| Formula | Symmetry | System | observed | Functional | Remark | Theoretical electronic band gap [eV] |
|---|---|---|---|---|---|---|
| NaBi2TaO6 | R3, rhombohedral | biaxial ε_∥ = -1.5%, (10-10) plane | - | DFT-HSE06 | - | 4.16 |
| SnHgS2 | P3m1, trigonal | - | - | WC | - | 0.21 |
| ordered Mg0.5Cd0.5S | R3m, rhombohedral | - | - | TASK | - | 3.56 |
| BaCa2SeO6 | R-3, rhombohedral | biaxial ε_∥ = +1%, (0001) plane | - | DFT (LDA) | - | 2.42 |
| Al5As3Sb2 | R3m | - | - | AM05 | - | 0.61 |
| orthorhombic tridymite (SiO2) | C2221, orthorhombic | biaxial ε_∥ = -0.5%, (001) plane | unstrained SiO2 (amorphous, fused silica): band gap = 8.7 eV | DFT (LDA) | - | 5.80 |
| Sc2MnAuC | P4/mmm, tetragonal | pressurized to 6 GPa | - | DFT-HSE06 | not the ground state | 0.00 |
| Na4H2O2BrCl | Pm | - | - | CAM-B3LYP | - | 7.75 |